PBEsol ΔSCF on HSE06 geometries run on bilayer of a-Al2O3 on top of a-InGaZnO4, O atom (bonded to 1 Al at 1.77 Å, 1 Ga at 1.94 Å and 1 In at 2.19 Å; 2.3 Å from the defect's centre; 0.2 Å into the amorphous InGaZnO4 from the interface) at an O vacancy (charge 0; 0.2 Å into the amorphous InGaZnO4 from the interface) in a stack (remark: atoms' shifts narrowly missed their lab check; one small model of the interface) finished: core-level shift (CLS) of O 1s from its mean binding energy inside the pristine (defect-free) amorphous InGaZnO4 = -0.10 eV, initial-state part of ΔEB(O 1s) w.r.t. the mean EB of interior sites in amorphous InGaZnO4 with the defect absent = -0.50 eV, O 1s final-state shift, referenced to the mean peak position in the interior of the pristine amorphous InGaZnO4 = 0.40 eV